First-principles data

CsNaMnCl4 (space group P21/m)
functional: r²SCAN+U+rVV10 shifted to the HSE06 gap
index of refraction along b at a wavelength of 589 nm: 1.65
refractive index at 589 nm for light polarized at 6° to a: 1.66
n(589 nm) nearly ⊥ ab: 1.67